First-principles data

r²SCAN gives the C_i defect in hexagonal ScNi4Si in P63/mmc a binding energy of a single interstitial C atom of -0.44 eV, a volume occupied by a single inserted C atom of 0.2 Å³ and a M_tot(host cell + one C atom) − M_tot(host cell) of 0.00 μ_B.
r²SCAN predicts that the C_i defect in hexagonal Tm2Ni12As7 in P-6 (remark: 4f moments left out) has a binding energy of a single interstitial C atom of -2.27 eV, a volume occupied by a single inserted C atom of 9.8 Å³ and a M_tot(host cell + one C atom) − M_tot(host cell) of 0.00 μ_B.